Calculated properties

| Formula | Space group | Method | Remark | E_form [eV/atom] |
|---|---|---|---|---|
| C₈H₁₈N₂O₄ | C2/m | LDA | doubtful: it includes the strain energy of another functional's geometry | -0.57 |
| 3R beta-CuCNS | - | SCAN | - | 0.12 |
| Mo₂SnGe | R3m | RPA@r²SCAN | - | 0.23 |
| ZrPt₂Ga | P4₂/mmc | GGA-PBEsol | - | -0.79 |
| ScWB₂ | Amm2 | GGA-PBEsol | - | -0.59 |
| Ca₂ScBiO₆ | Fm3̄m | LDA | doubtful: it includes the strain energy of another functional's geometry | -2.62 |
| Pb₂ZnS₃ | Immm | PET-OMat-S (machine-learned potential) | - | -0.47 |
| TaWSi2C4 | P3m1 | PET-OMAD-S (machine-learned potential) | - | 0.11 |
| CSe₂ (carbon diselenide) | P6₃/mmc | SOGGA11 | doubtful: it includes the strain energy of another functional's geometry | 1.68 |
| PtIr₃Al₄ | Im3̄m | RPA@PBEsol | doubtful: it includes the strain energy of another functional's geometry | -0.91 |
| Nb₂Ge | I4/mcm | PET-MAD-S 1.6 (machine-learned potential) | - | -0.44 |
| LiHf2Cl6 | P-31m | PET-OMat-S (machine-learned potential) | - | -1.70 |
| LiUFe₄As₄ | Cmmm | PET-OMat-S (machine-learned potential) | - | -0.30 |
| MoSi₂C₃ | Cmc2₁ | TM | doubtful: it includes the strain energy of another functional's geometry | 0.15 |
| Mg₅S₄Te | I4̄ | LDA | - | -1.37 |
| Ba2PdHg3Ga4 | P-4m2 | PET-OMat-S (machine-learned potential) | - | -0.41 |